Simulation summary

| crystal | space group | system | theory | remark | result |
|---|---|---|---|---|---|
| hexagonal scandium rhodium arsenide ScRhAs (10-10) | #189 | 11.4 Å film | r²SCAN | - | surface energy 1.65 J m⁻² |
| orthorhombic intermetallic W7Ag (010) | #65 | 4.4 Å film | r2SCAN+rVV10+SOC | - | WF 4.70 eV |
| tetragonal intermetallic BaMgAg (100) | #139 | 4.7 Å film | LDA | - | N(E) within ~0.2 eV of E_F 0.690 states/eV per atom |
| Rb2Se5 | C2/m | (010) surface, 17.0 Å film | HSE06 | - | ionization energy 4.66 eV |
| β-LiSn | - | - | r²SCAN | - | N(E) within ~0.4 eV of E_F 0.243 states/eV per atom |
| Mg2HfO4 | C2/m | (100) surface, 15.8 Å film | PBEsol | - | surface energy 0.76 J m⁻² |
| TaIrCo | P63/mmc | (10-10) surface, 3.7 Å film | vdW-DF-cx | doubtful: it includes the strain energy of another functional's geometry | surface energy 2.94 J m⁻² |
| orthorhombic C2GeSi8Sn5 | #38 | - | PET-OMAD-S (machine-learned potential) | - | isotropic shear modulus μ (Hill approximation) 36.88 GPa; VRH Young's modulus 95.05 GPa; highest zone-center phonon frequency of the computed cell 697.2 cm^-1; Hill-averaged Poisson ratio 0.289; polycrystalline P-wave velocity 5.232 km/s; transverse sound velocity v_t of the polycrystalline aggregate 2.852 km/s |
| AgCNS | C2/c | B substituting for C, 1 in 8 | r²SCAN | doubtful: it relaxed to a cell whose proportions differ from the given one's by over 8% | substitutional energy 0.65 eV |
| MgY2Au | - | (110) film, about 8 Å thick | PBEsol | - | N(E) within ~0.2 eV of E_F 1.086 states/eV per atom |
| Sc2I3 | C2/m | Ti substituting for Sc (4-fold site), 25% Ti | TASK | - | computed gap between the highest occupied and lowest unoccupied levels 0.178 eV |
| tetragonal intermetallic LaRhGa (100) | #129 | 10.7 Å film | r²SCAN | - | mean nearest-neighbor separation 2.643 Å; geometric slab thickness excluding atomic radii 9.101 Å; min. internuclear distance 2.504 Å |